Ti2MnSeS5 in Cm / HSE06 hybrid DFT (remark: doubtful: it includes the strain energy of another functional's geometry) / Ti2MnSe6–Ti2MnS6 mixing energy (C2/m endmembers as reference): -8.926 meV/atom